DFT results

LDA run on InGa₃N₂As₂ [Pm, No. 6], tin-on-arsenic substitution (next to 3 Ga and 1 In), on 1 of 8 sublattice sites finished: electronic DOS in a window of about ±0.4 eV centered on the Fermi energy = 0.147 states/eV per atom
r2SCAN+SOC run on MgTi₂Pd₉ [P4/mmm, No. 123] finished: electronic DOS in a window of about ±0.4 eV centered on the Fermi energy = 0.568 states/eV per atom
GAM run on Ta₃NbMo₄ [P4/mmm, No. 123] finished: electronic DOS in a window of about ±0.4 eV centered on the Fermi energy = 0.864 states/eV per atom
HSEsol run on Sc₂InS [R-3m, No. 166], selenium-on-sulfur substitution, on 1 of 7 sublattice sites finished: electronic DOS in a window of about ±0.4 eV centered on the Fermi energy = 0.383 states/eV per atom
HSE run on Ba₂Au₄In₃Sb [C222, No. 21], lead-on-indium substitution (5-fold site), on 1 of 9 sublattice sites finished: electronic DOS in a window of about ±0.4 eV centered on the Fermi energy = 0.438 states/eV per atom
r²SCAN run on PtAu [P4/nmm], neutral Pt vacancy, 36-atom cell finished: electronic DOS in a window of about ±0.4 eV centered on the Fermi energy = 0.790 states/eV per atom
r²SCAN run on YCo₂Ga₂ [Cmme, No. 67] finished: electronic DOS in a window of about ±0.4 eV centered on the Fermi energy = 0.663 states/eV per atom
GGA-PBEsol run on Fe5Ni3B4 [Amm2], neutral Fe-on-Ni antisite (next to 4 B, 5 Fe and 6 Ni), 36-atom cell finished: electronic DOS in a window of about ±0.4 eV centered on the Fermi energy = 0.817 states/eV per atom, spin polarisation in the vicinity of the Fermi level = -20.90 %, net spin magnetisation per cell = 28.08 μ_B, largest atomic spin magnetic moment = 1.867 μ_B
GGA-PBEsol run on Y6BiP2Te3 [P-1], neutral Y vacancy (next to 1 Bi, 2 P and 3 Te), 36-atom cell (remark: doubtful: the average over energy may be far from the value at the Fermi level itself, and can even change the other way) finished: electronic DOS in a window of about ±0.4 eV centered on the Fermi energy = 0.315 states/eV per atom
r²SCAN run on MoPd₄ [R-3m, No. 166], neutral molybdenum-site vacancy, 35-atom supercell finished: electronic DOS in a window of about ±0.4 eV centered on the Fermi energy = 1.046 states/eV per atom
r²SCAN run on Sr₂Rh₄Ga₃Sn [P-4m2, No. 115], neutral tin antisite on the gallium site (4-fold site), 30-atom supercell finished: electronic DOS in a window of about ±0.4 eV centered on the Fermi energy = 0.447 states/eV per atom
GGA-PBEsol run on LaNb₂Al₄ [I4/mmm, No. 139] finished: electronic DOS in a window of about ±0.4 eV centered on the Fermi energy = 0.700 states/eV per atom